formula & symmetry & case & method & remark & result \\
\hline
Ca3ZnSn2 & P4/mmm & - & PBEsol & - & density of electronic states g(E) within roughly 0.2 eV on either side of the Fermi level 0.428 states/eV per atom; direction-averaged ω$_{p}$ 4.994 eV; ω$_{p}$ (basal plane) 5.813 eV; ω$_{p}$ ∥ c 2.688 eV; direction-averaged ρλ 16.52 10⁻¹⁶ Ω m²; basal-plane ρλ 12.50 10⁻¹⁶ Ω m² \\
CuNb2Sb3 & P-4m2 & -0.75% uniaxial strain along [001] & TM & - & density of electronic states g(E) within roughly 0.2 eV on either side of the Fermi level 0.570 states/eV per atom; ΔE vs. the undeformed cell 0.518 meV atom⁻¹; uniaxial stress (tension positive) -1.629 GPa \\
CuAuSn & R$\bar{3}$m, No. 166 & - & HSE06 & - & density of electronic states g(E) within roughly 0.2 eV on either side of the Fermi level 0.280 states/eV per atom \\
NbIr2Ga & I4/mmm & - & PBEsol & - & density of electronic states g(E) within roughly 0.2 eV on either side of the Fermi level 0.349 states/eV per atom; mean magnitude of the group velocity on the Fermi surface 3.927 10⁵ m/s; Hill-averaged shear modulus G$_{H}$ 81.48 GPa; VRH Young's modulus 222.1 GPa; second-order elastic constant C$_{11}$ 327.2 GPa; second-order elastic constant C$_{12}$ 257.8 GPa \\
AlAuOSe & Cmme, No. 67 & - & HSE06 & - & density of electronic states g(E) within roughly 0.2 eV on either side of the Fermi level 0.069 states/eV per atom \\
CoIn$_{2}$ & I4/mcm, No. 140 & - & HSE06 & doubtful & density of electronic states g(E) within roughly 0.2 eV on either side of the Fermi level 0.439 states/eV per atom; Hill-averaged shear modulus G$_{H}$ 47.94 GPa; VRH Young's modulus 124.5 GPa; second-order elastic constant C$_{11}$ 164.4 GPa; second-order elastic constant C$_{12}$ 67.73 GPa; second-order elastic constant C$_{13}$ 56.74 GPa \\
TaVAl & Imma, No. 74 & - & LDA & - & density of electronic states g(E) within roughly 0.2 eV on either side of the Fermi level 0.820 states/eV per atom \\
TaCoNiCu & Pmmm, No. 47 & on the lattice of TaRuNiCu & HSE06 & - & density of electronic states g(E) within roughly 0.2 eV on either side of the Fermi level 0.610 states/eV per atom; spin polarisation near the Fermi level 34.71 %; maximum local spin moment 1.825 μ_B \\
MnFe2Pd3 & P4/mmm & on the lattice of MnFe2Co3 & LDA & - & density of electronic states g(E) within roughly 0.2 eV on either side of the Fermi level 1.554 states/eV per atom; spin polarisation near the Fermi level -41.38 %; maximum local spin moment 3.013 μ_B \\
NbWSiC$_{3}$ & P3m1, No. 156 & -0.8% biaxial strain in the (10-10) plane & HSE06 & - & density of electronic states g(E) within roughly 0.2 eV on either side of the Fermi level 0.288 states/eV per atom; ΔE vs. the undeformed cell 2.442 meV atom⁻¹; average of the two in-plane principal stresses (tension taken as positive) -3.969 GPa \\
Ba2TaSnO6 & P4/mmm & at 16 GPa & rSCAN & - & density of electronic states g(E) within roughly 0.2 eV on either side of the Fermi level 0.305 states/eV per atom \\
NbNi$_{2}$Al & P4/mmm, No. 123 & on the lattice of NbPd2Al & PBEsol & - & density of electronic states g(E) within roughly 0.2 eV on either side of the Fermi level 0.862 states/eV per atom; mean magnitude of the group velocity on the Fermi surface 3.564 10⁵ m/s; direction-averaged ω$_{p}$ 5.369 eV; ω$_{p}$ (basal plane) 5.783 eV; ω$_{p}$ ∥ c 4.428 eV; direction-averaged ρλ 8.129 10⁻¹⁶ Ω m² \\
Ti$_{2}$C (dititanium carbide) & R$\bar{3}$m, No. 166 & - & HSEsol & - & density of electronic states g(E) within roughly 0.2 eV on either side of the Fermi level 0.507 states/eV per atom; mean magnitude of the group velocity on the Fermi surface 3.818 10⁵ m/s \\
ordered Sn$_{1.5}$Si$_{1.5}$Pb & Amm2, No. 38 & at 3 GPa & PBEsol & - & density of electronic states g(E) within roughly 0.2 eV on either side of the Fermi level 0.140 states/eV per atom \\
FeAlGe & P4/nmm & - & MS-PBEl & - & density of electronic states g(E) within roughly 0.2 eV on either side of the Fermi level 0.530 states/eV per atom \\
ordered HgS$_{0.25}$Se$_{0.75}$ & R$\bar{3}$m, No. 166 & - & r²SCAN & doubtful & density of electronic states g(E) within roughly 0.2 eV on either side of the Fermi level 0.460 states/eV per atom \\
Nb$_{2}$CuCS$_{2}$ & P3m1, No. 156 & at 10 GPa & r²SCAN & - & density of electronic states g(E) within roughly 0.2 eV on either side of the Fermi level 0.245 states/eV per atom \\
ordered Ni$_{4}$Sn$_{0.5}$Ge$_{0.5}$ & C2/m, No. 12 & - & rVV10 & doubtful & density of electronic states g(E) within roughly 0.2 eV on either side of the Fermi level 1.064 states/eV per atom \\
TiHfGaAl & Pmmm, No. 47 & - & TPSS & - & density of electronic states g(E) within roughly 0.2 eV on either side of the Fermi level 0.723 states/eV per atom; mean magnitude of the group velocity on the Fermi surface 4.378 10⁵ m/s \\
YScCuIn & F-43m & - & r²SCAN & - & density of electronic states g(E) within roughly 0.2 eV on either side of the Fermi level 0.671 states/eV per atom; mean magnitude of the group velocity on the Fermi surface 3.058 10⁵ m/s; direction-averaged ω$_{p}$ 3.042 eV; direction-averaged ρλ 19.60 10⁻¹⁶ Ω m² \\
Rh$_{2}$Cu$_{3}$ & R$\bar{3}$m, No. 166 & - & LAK & - & density of electronic states g(E) within roughly 0.2 eV on either side of the Fermi level 0.838 states/eV per atom; spin polarisation near the Fermi level -68.73 %; maximum local spin moment 1.083 μ_B \\
Sr$_{2}$Au$_{2}$GeSi & P4mm, No. 99 & on the lattice of Sr2Rh2GeSi & PBEsol & - & density of electronic states g(E) within roughly 0.2 eV on either side of the Fermi level 0.460 states/eV per atom; direction-averaged ω$_{p}$ 3.239 eV; ω$_{p}$ (basal plane) 3.665 eV; ω$_{p}$ ∥ c 2.148 eV; direction-averaged ρλ 21.66 10⁻¹⁶ Ω m²; basal-plane ρλ 16.72 10⁻¹⁶ Ω m² \\
MgTaRh$_{2}$ & Fm$\bar{3}$m, No. 225 & - & BEEF-vdW & - & density of electronic states g(E) within roughly 0.2 eV on either side of the Fermi level 0.809 states/eV per atom; mean magnitude of the group velocity on the Fermi surface 3.044 10⁵ m/s \\
ScTiMn4 & F-43m & - & MS1 & doubtful & density of electronic states g(E) within roughly 0.2 eV on either side of the Fermi level 0.453 states/eV per atom; spin polarisation near the Fermi level 16.91 %; maximum local spin moment 1.257 μ_B \\